Calculated properties

Al_In near the a-Al2O3/a-In3GaZn2O8 interface, 2.3 Å into the amorphous In3GaZn2O8 from interface 1; HISS (remark: one site in one model; the same calculation in HSE06 missed its lab check); thermodynamic transition level ε(+2/0) relative to the valence band maximum of amorphous In3GaZn2O8: 1.53 eV
substitutional tungsten (W_In) with additional hydrogen near the a-HfO2/a-In3GaZn2O8 heterointerface, 3.0 Å into the amorphous In3GaZn2O8 from interface 1; TASK (remark: one site in one model; a metastable level in HSE06; the glass itself may hold the carrier; the same calculation in HSE06 missed its lab check); thermodynamic transition level ε(+2/+1) relative to the valence band maximum of amorphous In3GaZn2O8: 1.51 eV